Simulation summary

Task: estimate the WC result for manganese substituting for copper in AlCuPt2 in P4/mmm (12.5% Mn).
Answer: DOS within ~0.4 eV of EF 0.242 states/eV per atom, spin polarization around the Fermi energy -11.21 %, total magnetic moment per cell 4.058 Bohr magnetons and largest atomic spin magnetic moment 3.523 Bohr magnetons